DFT results

1. Br-terminated Si(111) (one Br per surface Si atom), etch step (*Si)3SiBr + NH3(g) → (*Si)3Si(NH2) + HBr(g) (NH3 replacing Br), 1.15 nm² slab model: HSE06-D3(BJ)//r²SCAN+rVV10 (remark: not checked against measurements) reactant adsorption energy (negative if bound) -0.15 eV, ΔE (separated reactants → separated products) 0.50 eV, energy of the adsorbed products relative to the separated reactants 0.16 eV, energy required to desorb the volatile reaction product 0.33 eV
2. single-silanol-terminated (101) surface of α-cristobalite SiO2 with a hydroxyl density of 4.9 nm⁻², etch step (*O)3SiF + H2O(g) → (*O)2SiF(OH) + *OH (H2O breaking the Si-O back bond; biaxially strained by -4%), 1.50 nm² slab model: RPBE//r²SCAN+rVV10 (remark: not checked against measurements) reactant adsorption energy (negative if bound) -0.36 eV, product energy minus the sum of the isolated reactant energies 0.18 eV
3. (0001) surface of β-Si3N4 covered with NH2 (6.0 nm⁻²) and NH (6.0 nm⁻²), reaction N-H* + BF3 → N-BF2* + HF (first ligand exchange), lateral cell size 1.50 nm²: rev-vdW-DF2//r²SCAN+rVV10 (remark: not checked against measurements) reactant adsorption energy (negative if bound) -1.36 eV, ΔE_rxn (separated reactants → separated products) 0.00 eV, ΔE (separated reactants → adsorbed products, before desorption) -0.26 eV, energy cost of releasing the product molecule from the surface into the gas phase 0.26 eV